Calculated properties

When InGaPAs (Cm) (-0.75% biaxial strain in the (001) plane) is calculated with PBEsol+D3, the calculated lowest direct bandgap is 0.455 eV.
When tetragonal Ga2NAs (P-4m2) is calculated with HSE, the calculated lowest direct bandgap is 0.338 eV.